First-principles data

ScCuSe2, (110) film, about 11 Å thick (on the ordered crystal's own axes)
functional: DFT-r2SCAN
electron affinity (EA): 4.16 eV